formula  system  method  remark  result
a-InGaZnO (In:Ga:Zn = 1:3:6)  O atom (bonded to 3 Ga at 1.85 to 1.88 Å), sample 8, generated by quenching, no defect introduced  HSE06 on r²SCAN geometries  such values missed their lab check; a learned potential made the glass  ¹⁷O quadrupolar coupling constant C_Q 6.03 MHz
amorphous Ga-Zn-O with Ga:Zn = 5:1  O atom (bonded to 3 Ga; 3.04 Å from the defect) at interstitial H (charge -1; as H on metal; nearest metals Zn at 1.6 Å, Ga at 1.7 Å, Ga at 3.0 Å, Ga at 3.1 Å and Ga at 3.6 Å)  HSE06 on r²SCAN geometries  such values missed their lab check; a learned potential made the glass; usually not the lowest form at this charge  ¹⁷O quadrupolar coupling constant C_Q 6.50 MHz
amorphous In-Ga-O with In:Ga = 2:1  O atom (bonded to 1 In and 2 Ga; 2.72 Å from the defect) at interstitial H (charge -1; as H on metal; nearest metals Ga at 1.5 Å, In at 2.5 Å, Ga at 2.6 Å, Ga at 3.1 Å and In at 3.4 Å)  r²SCAN  such values missed their lab check; a learned potential made the glass; usually not the lowest form at this charge; includes a lasting rearrangement of the glass; the sign means little, as η is near 1  ¹⁷O quadrupolar coupling constant C_Q -4.19 MHz; quadrupolar asymmetry parameter ηQ 0.92
amorphous-phase Ga2O3  O atom (bonded to 3 Ga; 2.51 Å from the defect) at an O vacancy with one H 3.0 Å away (charge -1; as H on metal; the missing O was bonded to 3 Ga; the metals nearest to the vacant site are Ga at 1.0 Å, Ga at 1.8 Å, Ga at 2.5 Å, Ga at 3.0 Å and Ga at 3.2 Å)  r²SCAN  such values missed their lab check; a learned potential made the glass; metals trap two of the electrons; includes a lasting rearrangement of the glass  ¹⁷O quadrupolar coupling constant C_Q 6.21 MHz; quadrupolar asymmetry parameter ηQ 0.10